Calculated properties

SiO2 on Si(001) (model 2), Si dangling bond (backed by three Si, a model of the Pb1 centre) with added F near the interface, 1.1 Å into the Si from interface 2 | HSE (remark: one site in one model) | net spin magnetic moment in charge state 0: 0.00 Bohr magnetons | length of the shortest bond formed by the F atom, with Si, charge state 0: 1.618 Å | IAO atomic charge of F for the defect in charge state 0: -0.54 e
one P atom on free-standing monolayer h-BN with a four-atom hole (one N and its three neighbours), at its deepest site | HSE06-D3(BJ) on r2SCAN+rVV10 geometries (remark: bonds of the sheet break open) | total spin magnetic moment: 1 Bohr magnetons | μ_anti,max (PAW sphere): 0.57 Bohr magnetons | largest local magnetic moment (magnitude, within the PAW sphere): 0.57 Bohr magnetons | computed Γ-point energy gap Eg in a supercell with 68 sheet atoms: 1.30 eV
germanium monovacancy near the interface of GeO2 with the (001) face of germanium, depth 3.5 Å in Ge (interface 1), site coordinated by 4 Ge | HSE (remark: one site in one model) | net spin magnetic moment in charge state -1: 1 Bohr magnetons | minimum Ge–Ge distance across the vacancy (q = -1): 3.19 Å | peak single-atom spin from Hirshfeld population analysis, on Ge, in the -1 charge state: 0.46 Bohr magnetons
V_Si near the pseudomorphic Ge/Si(001) interface, depth 3.4 Å in Si (interface 1), site coordinated by 4 Si | HSE (remark: one site in one model) | net spin magnetic moment in charge state -2: 0.00 Bohr magnetons | minimum Si–Si distance across the vacancy (q = -2): 2.61 Å
ordinary Si-Si bond with an additional nitrogen atom close to the interface between SiO2 and Si0.5Ge0.5(001) coherently strained to Si, at a depth of 1.6 Å in the Si0.5Ge0.5 from interface 1 | HSE (remark: one site in one model; its rebonding leaves an atom further out short of a bond) | net spin magnetic moment in charge state -1: 0.00 Bohr magnetons | length of the shortest bond formed by the N atom, with Si, charge state -1: 1.729 Å | IAO atomic charge of N for the defect in charge state -1: -1.10 e
interstitial H near the interface of SiO2 on relaxed Si0.25Ge0.75(001), d = 1.5 Å from interface 2 into a-SiO2, bonding: 1 O (q = +1), 1 Si (q = -1) | HSE (remark: one site in one model) | net spin magnetic moment in charge state +1: 0.00 Bohr magnetons | length of the shortest bond formed by the H atom, with O, charge state +1: 0.982 Å | IAO atomic charge of H for the defect in charge state +1: 0.42 e
interstitial nitrogen near the interface of SiO2 on Si3N4, 1.7 Å from interface 1 in a-SiO2, bonded to 3 Si for q = +1 and to 2 Si for q = -3 | HSE (remark: one site in one model; the defect moves or rebonds away from this site) | net spin magnetic moment in charge state 0: 1 Bohr magnetons | length of the shortest bond formed by the N atom, with Si, charge state 0: 1.687 Å | IAO atomic charge of N for the defect in charge state 0: -1.14 e | peak single-atom spin from Hirshfeld population analysis, on O, in the 0 charge state: 0.57 Bohr magnetons
interstitial O near the interface of orthorhombic HfO2(100) on amorphous SiO2, 0.1 Å into the orthorhombic HfO2 from interface 1, bonded to 4 Hf at charge +1, bonded to 3 Hf at charge -2 | HSE (remark: one site in one model; the defect moves or rebonds away from this site) | net spin magnetic moment in charge state +1: 1 Bohr magnetons | length of the shortest bond formed by the O atom, with Hf, charge state +1: 2.130 Å | IAO atomic charge of O for the defect in charge state +1: -0.83 e | peak single-atom spin from Hirshfeld population analysis, on O, in the +1 charge state: 0.54 Bohr magnetons